Task: estimate the PET-OMat-S (machine-learned potential) result for the Ca-La-Ir-Au compound CaLaIrAu [Amm2].
Answer: ΔHf -0.7 eV/atom